DFT results

GeAs2Te4 (R-3m) by r2SCAN+D4 -> bulk modulus 37 GPa
ZnGa12As2Te13 (Cm) by r2SCAN+rVV10 -> bulk modulus 33 GPa